| Crystal | System | Method | Remark | Thermodynamic threshold energy at 0 K [eV] |
|---|---|---|---|---|
| the gas-phase dissociative electron attachment e⁻ + Ge(OH)(Me-amd) → Ge(OH)⁻ + Me-amd | Me-amd: N,N'-dimethylacetamidinato | PBE0-D3(BJ)//ωB97X-D3(BJ) | not checked against measurements | 2.93 |
| the gas-phase dissociative ionization e⁻ + RhF(OH) → RhF⁺ + OH + 2 e⁻ | - | ωB97M-V//ωB97X-D3(BJ) | not checked against measurements | 12.46 |
| gas-phase dissociative electron attachment e⁻ + SiMe2(tBu) → SiMe2⁻ + tBu | - | PBE0-D3(BJ)//ωB97X-D3(BJ) | not checked against measurements | 1.78 |
| gas-phase dissociative ionization e⁻ + Se(vinyl)2 → Se(vinyl) + C2H3⁺ + 2 e⁻ | - | r2SCAN-D4//ωB97X-D3(BJ) | not checked against measurements | 11.59 |
| gas-phase dissociative ionization e⁻ + Sn(NMe2)4 → Sn(NMe2)3⁺ + NMe2 + 2 e⁻ | - | r2SCAN-D4//ωB97X-D3(BJ) | not checked against measurements | 8.39 |
| gas-phase dissociative ionization e⁻ + GeMe2(OH)2 → GeMe(OH)2 + CH3⁺ + 2 e⁻ | - | CCSD(T)//ωB97X-D3(BJ) | not checked against measurements | 13.30 |
| dissociative ionization channel e⁻ + Al(OAc) → OAc⁺ + Al + 2e⁻ (gas phase, rearranged cation) | - | CCSD(T)//ωB97X-D3(BJ) | not checked against measurements | 13.08 |
| ionizing electron–InOCl collision yielding an InO cation made of loosely bound fragments, neutral Cl and 2 free electrons in the gas phase | - | ωB97M-V//ωB97X-D3(BJ) | not checked against measurements | 12.01 |
| F⁻ formation from gaseous BiOF by electron-induced ion-pair dissociation, leaving BiO⁺ | - | CCSD(T)//ωB97X-D3(BJ) | not checked against measurements | 8.63 |
| gas-phase dissociative electron attachment e⁻ + GaMe(OH2) → Ga(OH2) + CH3⁻ | - | B2GP-PLYP-D3(BJ)//ωB97X-D3(BJ) | not checked against measurements | 2.69 |
| reaction SiHF3(g) + e⁻ → SiHF2⁻(g) + F(g) | - | CCSD(T)//ωB97X-D3(BJ) | not checked against measurements | 5.36 |
| gas-phase electron-impact dissociative ionization TiCl3(NSi2H6) + e⁻ → Cl⁺ + TiCl2(NSi2H6) + 2e⁻ | - | PBE0-D3(BJ)//ωB97X-D3(BJ) | not checked against measurements | 16.99 |
| dissociative electron attachment to gas-phase Ga(CF3) giving Ga⁻ + CF3 | - | r2SCAN-D4//ωB97X-D3(BJ) | not checked against measurements; an atom's spin-orbit lowering may be too small | 2.16 |
| gas-phase dissociative ionization e⁻ + AlMe2(OPh) → AlMe(OPh) + CH3⁺ + 2 e⁻ | - | ωB97M-V//ωB97X-D3(BJ) | not checked against measurements | 13.40 |
| gas-phase dissociative electron attachment e⁻ + AlH2(tBu) → AlH2⁻ + tBu | - | PBE0-D3(BJ)//ωB97X-D3(BJ) | not checked against measurements | 1.69 |
| gas-phase dissociative ionization e⁻ + InF3(py) → InF3 + pyridine⁺ + 2 e⁻ | py: pyridine | B2GP-PLYP-D3(BJ)//ωB97X-D3(BJ) | not checked against measurements | 10.80 |
| gas-phase dissociative ionization e⁻ + MoEtCl4 → MoEtCl3⁺ (rearranged) + Cl + 2 e⁻ | - | r2SCAN-D4//ωB97X-D3(BJ) | not checked against measurements | 10.30 |
| gas-phase ion-pair formation e⁻ + BCl(NMe2)2 → B(NMe2)2⁺ + Cl⁻ + e⁻ | - | r2SCAN-D4//ωB97X-D3(BJ) | not checked against measurements | 6.60 |
| the gas-phase ion-pair formation e⁻ + TaF5(NMe3) → TaF5⁻ + NMe3⁺ + e⁻ | - | B2GP-PLYP-D3(BJ)//ωB97X-D3(BJ) | not checked against measurements | 8.15 |
| e + B(NH2)2 → NH2 + B(NH2)+ + 2e (dissociative ionization, gas phase) | - | r2SCAN-D4//ωB97X-D3(BJ) | not checked against measurements | 12.79 |
| dissociative electron attachment to gas-phase Ru(CO)2(NH3) producing Ru(CO)2⁻ and NH3 | - | CCSD(T)//ωB97X-D3(BJ) | not checked against measurements | 0.16 |
| gas-phase ion-pair formation e⁻ + MoCp(CO) → MoCp⁻ + CO⁺ + e⁻ | - | r2SCAN-D4//ωB97X-D3(BJ) | not checked against measurements; a ground state's spin is unsure | 15.16 |
| reaction MoO2Cl(NH2)(g) + e⁻ → MoO2(NH2)(g) + Cl⁻(g) | - | PBE0-D3(BJ)//ωB97X-D3(BJ) | not checked against measurements | 0.76 |
| reaction TeCl4(g) + e⁻ → TeCl3⁻(g) + Cl(g) | - | r2SCAN-D4//ωB97X-D3(BJ) | not checked against measurements | -1.08 |